Compound & System & Method & Remark & 0 K thermochemical threshold energy [eV] \\
\hline
gas-phase dissociative electron attachment e⁻ + GaMeCl2 → GaCl2⁻ + CH3 & - & ωB97M-V//ωB97X-D3(BJ) & not checked against measurements & 0.10 \\
gas-phase dissociative ionization e⁻ + IrCp(CO)(NCMe) → IrCp(NCMe) + CO⁺ + 2 e⁻ & NCMe: acetonitrile & ωB97M-V//ωB97X-D3(BJ) & not checked against measurements & 16.86 \\
gas-phase reaction e + BaBr → Ba⁺ + Br + 2e & - & CCSD(T)//ωB97X-D3(BJ) & not checked against measurements & 9.11 \\
the gas-phase dissociative ionization e⁻ + MoOBr4 → MoBr4⁺ + O + 2 e⁻ & - & ωB97M-V//ωB97X-D3(BJ) & not checked against measurements & 12.87 \\